Calculations on Ca2MnAs2 in Ibam with r2SCAN meta-GGA yield a rms displacement along one axis at 298 K (Ca) of 0.108 Å, a rms displacement along one axis at 298 K (Mn) of 0.095 Å and a rms displacement along one axis at 298 K (As) of 0.099 Å.
Calculations on the lanthanum aluminum oxide La₄Al₃O₁₀ in I4/mmm with r2SCAN meta-GGA yield an energy of formation of -3.52 eV/atom.
Calculations on the indium gallium arsenide InGa₂As₃ in Cc with r2SCAN+rVV10 yield a mean on site force constant (In) of 142 N/m, a mean on site force constant (Ga) of 148 N/m and a mean on site force constant (As) of 172 N/m.
Calculations on C₇H₇MnN₇O in Cc with r2SCAN+rVV10 yield a highest phonon frequency of 3221 cm-1, a mean phonon frequency of 984 cm-1, a Debye temperature of the mean phonon frequency of 1887 K, a widest phonon gap of 844 cm-1, a zero point energy of 182.9 meV/atom and an isochoric specific heat at 298 K of 0.999 J/(g K).
With r2SCAN+rVV10 and r2SCAN, we obtain for MoW₂Se₄S₂ in P3m1 a strongest Raman line of 254 cm-1, a strongest Raman line percent of area of 30, a strongest Raman line efficiency of 1200 ×10⁻⁹ per cm per sr, a total Raman efficiency of 4000 ×10⁻⁹ per cm per sr and a mean electronic permittivity of 11.25.
Calculations on hole transport in alpha-strontium metatantalate with HSE06+SOC (remark: The holes are so heavy that they may hop rather than move in bands, which the calculation assumes) yield a highest power factor over relaxation time (300 K) of 12 ×10¹⁰ W/(m K² s), a highest power factor over relaxation time (600 K) of 14 ×10¹⁰ W/(m K² s) and a highest power factor over relaxation time (900 K) of 15 ×10¹⁰ W/(m K² s).
Calculations on electrons as charge carriers in tin monoxide in Pca2₁ with r2SCAN+SOC yield a Seebeck coefficient at 300 K (doping 1e+18 per cm³) of -496 μV/K, a Seebeck coefficient at 300 K (doping 1e+19 per cm³) of -302 μV/K, a Seebeck coefficient at 300 K (doping 1e+20 per cm³) of -144 μV/K and a Seebeck coefficient at 300 K (doping 1e+21 per cm³) of -53 μV/K.
With r2SCAN meta-GGA, we obtain for MgIn2S4 in Fd-3m (at 600 K) a cubic forces at classical thermal displacements percent of harmonic of 26, a four phonon percent of heat carrying phonons scattering of 14 and a tunnelling percent of conductivity of 13.
With r2SCAN meta-GGA, we obtain for the barium rhodium ruthenium oxide Ba₃Rh₂RuO₉ in R3m a volume of 13.8 Å³/atom.
Calculations on VKOF₃ in Pnma (temperature: 300 K) with r2SCAN+U yield a median speed (heat carriers along the worst direction) of 2.0 km/s and a median lifetime (heat carriers along the worst direction) of 4.8 ps.
With HSE06 hybrid DFT, we obtain for CuInO(PO4) in Pnma an electronic permittivity of 3.30, a refractive index of 1.82, a birefringence of 0.070, a reflectance below the gap of 0.084 and an electronic polarisability of 9.83 Å³ per formula unit.
Calculations on barium sulfite in Pm with HSE06 hybrid DFT yield an electronic permittivity of 2.85, a refractive index of 1.69, a birefringence of 0.041, a reflectance below the gap of 0.065 and an electronic polarisability of 7.59 Å³ per formula unit.